{"formula": "Ge1 Sc2 Te4", "case": "free-standing 2D crystal, +2.4% uniaxial strain along a shortest lattice vector, other dimensions held", "xc": "DFT-PBEsol", "calculated minimum direct energy gap [eV]": 1.077}
{"formula": "K2Sn2Se5", "sg": "C2/c", "case": "-1% biaxial strain in the (010) plane", "xc": "PBE0@PBE", "calculated minimum direct energy gap [eV]": 2.524}
{"formula": "rhombohedral BaTiO3", "sg": "R3m", "case": "+1.5% biaxial strain in the (0001) plane", "xc": "DFT (LDA)", "calculated minimum direct energy gap [eV]": 3.115, "experiment": "unstrained BaTiO3 (P4mm): smallest direct gap = 3.05 eV (298 K, optical absorption)"}
{"formula": "tetragonal Ge2 Hf1 O8 Zr1", "sg": "I-4", "case": "+1% uniaxial strain along [110], other dimensions held", "xc": "DFT-PBE", "calculated minimum direct energy gap [eV]": 3.925}